With revPBE0, we obtain for YGa3N4 (R3m) a calculated energy band gap of 3.2 eV.

With r2SCAN meta-GGA, we obtain for Ga3Fe (P42/mnm) (fixed OsGa3 cell) a calculated minimum vertical band gap of 0.883 eV.

Calculations on Sb3AsN4O4 (P1) with r2SCAN meta-GGA yield a cell volume per atom of 19 Å^3/atom.

Calculations on Al3NiRu2 (P4/mmm) with r2SCAN meta-GGA yield a wavenumber of the lowest-lying optical phonon at the Brillouin zone centre (negative if imaginary) of 126.8 cm^-1.

With HSE06 hybrid DFT, we obtain for Co4LuLa3Si4 (I4mm) a cell volume per atom of 20 Å^3/atom.

Calculations on CuYOSe (P4/nmm) (at 10 GPa) with DD-PBE0 yield a calculated energy band gap of 2.7 eV. In experiments on CuYOSe (P4/nmm) at ambient pressure, the optical gap is 2.58 eV (polycrystal, bulk sample).

Calculations on Al2Co2Ti (I4/mmm) with EAM (force field) yield a second-order elastic constant C44 of 55.03 GPa, a Poisson's ratio (Voigt–Reuss–Hill average) of 0.345, a polycrystalline longitudinal elastic wave velocity vl of 5.366 km/s, a speed of sound (shear waves, polycrystal) of 2.611 km/s and an elastic-constant Debye temperature TD of 358.6 K.

Calculations on AgMgKTe2 (I-4m2) with DFT (PBEsol) (remark: without LO-TO splitting) yield an ω_max(Γ) of 257 cm^-1.

Calculations on AuIrSr4 (P4/mmm) with r2SCAN meta-GGA (remark: doubtful) yield a Drude plasma energy ħω_p averaged over directions of 1.574 eV, an intraband plasma frequency ωp (E ∥ ab) of 1.605 eV, a free-carrier plasma energy in the c direction of 1.509 eV, a direction-averaged resistivity scaling figure of merit (ρ0λ) of 93.56 10⁻¹⁶ Ω m², a ρ0λ within the basal plane of 91.74 10⁻¹⁶ Ω m² and a ρλ along the c-axis of 97.43 10⁻¹⁶ Ω m².

With r2SCAN meta-GGA, we obtain for Ga3P2As (Imm2) a D_calc of 4.558 g/cm³, an average nearest-neighbor distance of 2.372 Å, a lattice constant a of 3.904 Å, a cell length b of 11.71 Å, a lattice constant c of 5.517 Å and a Ga-site bond length averaged over the 4 nearest neighbours of 2.390 Å.

Calculations on Au4Pt (I4/m) ((100)-plane biaxial strain: -1.5%) with PET-OMAD-S (machine-learned potential) yield a cell volume per atom of 16 Å^3/atom.

Calculations on Ti4C3Si (Pmm2) with HSE06 hybrid DFT yield a calculated energy band gap of 0.0 eV.